Simulation summary

- aqueous cleavage of the Ge-O bond of GeH(GeH3)2-OH (a cluster model of germanium) by H2O2 (keeping its O-O bond), extra explicit waters: 3, etchant: 1 M, mechanism: associative: ωB97M-V/SMD//B3LYP-D4 (remark: this method missed its lab check) Gibbs free energy of association of the separated reactants into the reactant complex at 25 °C 22.2 kJ mol⁻¹, G(TS1) − ΣG(isolated reactants) at 25 °C (Ge–O bond formation and 2 H transfers) 99.6 kJ mol⁻¹, ΔG(separated reactants → intermediate adduct) at 25 °C 97.4 kJ mol⁻¹, ΔG‡ of TS2 (Ge–O scission with 2 H transfers, 25 °C) measured from the separated reactants 97.8 kJ mol⁻¹, Gibbs free energy of the product complex relative to the separated reactants at 25 °C 15.3 kJ mol⁻¹
- the aqueous cleavage of the Ge-Si bond of Ge(OH)3-SiH3 (a cluster model of SiGe) by F⁻, 3 further explicit waters, etchant at 1 mol/L, associative path: ωB97M-V/SMD//B3LYP-D4 (remark: this method missed its lab check) Gibbs free energy of association of the separated reactants into the reactant complex at 25 °C 22.5 kJ mol⁻¹, Gibbs free energy change at 25 °C from the separated reactants to transition state 1 (Ge-F bond-forming step) 35.7 kJ mol⁻¹, free-energy difference at 25 °C (first intermediate, an adduct, minus separated reactants) 30.0 kJ mol⁻¹, G_rel(TS2) at 25 °C (Ge–Si bond rupture, isolated reactants = 0) 140.9 kJ mol⁻¹, Gibbs energy of the 2nd intermediate with respect to the infinitely separated reactants at 25 °C (bond ruptured, new group attached to the centre) 132.4 kJ mol⁻¹, ΔG‡ for H transfer via TS3 measured from the separated reactants at 25 °C 134.8 kJ mol⁻¹
- aqueous cleavage of the Ti-N bond of Ti(OOH)(OH)2-NHTi(OH)3 (a cluster model of titanium nitride in peroxide) by HCl, route starting with metal binding of the new group, in 1 M pre-associated etchant with 3 extra explicit solvent waters: r²SCAN-D4/SMD//B3LYP-D4 (remark: this method missed its lab check; includes the metal's uptake of water; the metal may hold too few waters; forms with a further bridge, which can be much lower, were left out) Gibbs free energy of association of the separated reactants into the reactant complex at 25 °C -16.2 kJ mol⁻¹, Gibbs free energy change at 25 °C from the separated reactants to transition state 1 (Ti-Cl bond-forming step) 20.9 kJ mol⁻¹, Gibbs energy with respect to the infinitely separated reactants of the intermediate with the bond intact and a new group other than water coordinated to the metal at 25 °C -17.2 kJ mol⁻¹, G_rel(TS2) at 25 °C (Ti–N bond rupture, isolated reactants = 0) 7.6 kJ mol⁻¹, Gibbs free energy of the product complex relative to the separated reactants at 25 °C -61.4 kJ mol⁻¹
- oxidative attack of H2O2 on the Ge–Si bond of the GeH(SiH3)F–SiH3 cluster model of SiGe in water, microsolvated by 3 additional H2O, c(etchant) = 1 mol/L, oxidation in multiple steps: r²SCAN-D4/SMD//B3LYP-D4 (remark: this method missed its lab check) Gibbs free energy of association of the separated reactants into the reactant complex at 25 °C 22.6 kJ mol⁻¹, relative Gibbs free energy of Int1 (bond unbroken, 25 °C, separated reactants = 0) 61.7 kJ mol⁻¹, free energy of INT2 (bond broken, no replacement group bound) with respect to the isolated reactants at 25 °C 62.0 kJ mol⁻¹, Gibbs energy of the third transition state relative to the separated reactants (Ge-O forms, O-O breaks and 2 H transfers, 25 °C) 85.9 kJ/mol, Gibbs free energy of the product complex relative to the separated reactants at 25 °C -418.5 kJ mol⁻¹